Calculated properties

At the r2SCAN meta-GGA level, Al3IrY10 (P6_3/mmc) shows an electrons per atom (filled shells, Y 4d) of 2.0, a band centre from the Fermi level (filled shells, Y 4d) of -1.39 eV, an electrons per atom (filled shells, Ir 5d) of 8.0, a band centre from the Fermi level (filled shells, Ir 5d) of -3.05 eV, an electrons per atom (filled shells, Al 3p) of 2.4 and a band centre from the Fermi level (filled shells, Al 3p) of -1.84 eV. According to r²SCAN+rVV10, Rb3Y3PaSe8 (R-3m) has an electron density of states mass of 0.81 m_e, an effective density of conduction states at 300 K of 1.8e+19 per cm³, a distance to the next conduction band of its spin of 0.11 eV, a hole density of states mass of 17 m_e, an effective density of valence states at 300 K of 1.8e+21 per cm³ and a distance to the next valence band of its spin of 1.68 eV. At the r2SCAN meta-GGA level, LaScO3 (lanthanum scandate) (R-3c) shows a mean Bader basin volume (La) of 18.5 Å³, a mean Bader basin volume (Sc) of 8.0 Å³ and a mean Bader basin volume (O) of 13.3 Å³. At the r2SCAN meta-GGA level, Au2InPt (P4/mmm) shows an interband ε2 (0.5 eV) of 14, an interband ε2 (0.75 eV) of 14, an interband ε2 (1 eV) of 23, an interband ε2 (1.25 eV) of 19, an interband ε2 (1.5 eV) of 14 and an interband ε2 (2 eV) of 15. At the r2SCAN meta-GGA level, Na2Cu(CO3)(PO4) (P21/m) shows an energy of formation of -1.8 eV per atom. At the r2SCAN meta-GGA level, Al3Rh4Ti (P4/mmm) shows a reflectance (450 nm) of 46 %, a reflectance (550 nm) of 44 %, a reflectance (633 nm) of 41 % and a reflectance (650 nm) of 40 %. At the r2SCAN meta-GGA level, AcBiO8V2 (I-4m2) shows a nearest neighbours (V–O) of 1.71 Å, a nearest neighbours (Bi–O) of 2.46 Å and a nearest neighbours (Ac–O) of 2.50 Å. At the r2SCAN meta-GGA level, CrHfN2 (R-3m) shows a unscreened plasma energy of free electrons of 5.61 eV, a least unscreened plasma energy over polarisations of 5.51 eV, a lowest plasmon of 15.08 eV, a sunlight absorbed by an opaque piece of 47 %, a daylight through a 10 nm film of 55 % and a width of hyperbolic range of 0.00 eV. At the r2SCAN meta-GGA level, the 193Ir Mössbauer effect in Ir2Nb3Rh (P4/mmm) shows an isomer shift against Ir metal (Ir) of 1.11 mm/s. At the r²SCAN+U level, KCeF4 (Pnma) shows a shear modulus of 28.1 GPa, a Young's modulus of 73.1 GPa, a Poisson ratio of 0.30, a density of 4.56 g/cm³, a hydrostatic bulk modulus of 60.1 GPa and a universal anisotropy index of 0.34. At the r²SCAN+rVV10 level, ClI2Ru (Amm2) shows a theoretical band gap with spin-orbit coupling of 0.00 eV. According to r²SCAN+U, CaMnO8P2 (C2/m) has an elastic constant (C11) of 150 GPa, an elastic constant (C12) of 61.8 GPa, an elastic constant (C13) of 33.3 GPa, an elastic constant (C22) of 280 GPa, an elastic constant (C23) of 66.2 GPa and an elastic constant (C33) of 134 GPa. At the r2SCAN meta-GGA level, AgAuPd (C2/m) shows a volume of 17 Å³ per atom. At the r2SCAN meta-GGA level, AuCu4Mn (Pmmm) shows a mean Bader basin volume (Mn) of 11.7 Å³, a mean Bader basin volume (Cu) of 12.2 Å³ and a mean Bader basin volume (Au) of 18.1 Å³. At the r2SCAN meta-GGA level, IrRhSr2Zn6 (R-3m) shows a states at Fermi level with spin-orbit coupling of 0.31 per eV per atom. According to r²SCAN+rVV10, SbSeCl (Pnma) has a mean electron mass of 0.50 electron masses. At the r2SCAN meta-GGA level, B3Mo3Ni (Cmcm) shows a states at the Fermi level of 0.35 per eV per atom. At the r²SCAN+rVV10 level, ScTeSe4 (C2/m) shows a mean Bader basin volume (Sc) of 10.6 Å³, a mean Bader basin volume (Te) of 21.1 Å³ and a mean Bader basin volume (Se) of 30.8 Å³. According to r2SCAN meta-GGA, Mg4NiSn (Immm) has a theoretical band gap with spin-orbit coupling of 0.00 eV. At the r²SCAN+rVV10 level, Br8CsInPb2 (P-1) shows a volume of 34 Å³ per atom. Experimentally, K2SnCl6 (Fm-3m) has a bulk modulus of 14.3 GPa. Experimentally, K2SnCl6 (cubic, Fm-3m) has a density of 2.71 g/cm³. According to r²SCAN+rVV10, monoclinic potassium hexachlorostannate(IV) has a shear modulus of 6.6 GPa, a Young's modulus of 17.4 GPa, a Poisson ratio of 0.32, a density of 2.79 g/cm³, a hydrostatic bulk modulus of 16.3 GPa and a universal anisotropy index of 1.1. At the r2SCAN meta-GGA level, NiO2Rb3 (P4_12_12) shows a mean Bader charge (Rb) of 0.78 e, a mean Bader charge (Ni) of 0.29 e and a mean Bader charge (O) of -1.32 e. According to r²SCAN+U, CrLiO4Rb2 (Fddd) has an electron density of states mass of 9.2 m_e, an effective density of conduction states at 300 K of 7e+20 per cm³, a distance to the next conduction band of its spin of 0.00 eV, a hole density of states mass of 21 m_e, an effective density of valence states at 300 K of 2.5e+21 per cm³ and a distance to the next valence band of its spin of 0.00 eV. At the r²SCAN+rVV10 level, KScP2Se7 (C2) shows a field gradient Vzz (K) of -1.07 ×10²¹ V/m², a field gradient's asymmetry (K) of 0.68, a quadrupole coupling size (K) of 1.56 MHz, a highest NQR line (K) of 0.838 MHz, a field gradient Vzz (Sc) of -1.38 ×10²¹ V/m² and a field gradient's asymmetry (Sc) of 0.20.